Q: What does PBEsol on HSE06 geometries give for Mn_{Sn} in cassiterite (SnO2) (charge state +1, spin S = 2, roughly C2v local symmetry)?
A: The spin population summed over all Mn atoms is 2.71 electrons, the spin population summed over all O atoms is 1.28 electrons and the spin population summed over all Sn atoms is 0.01 electrons.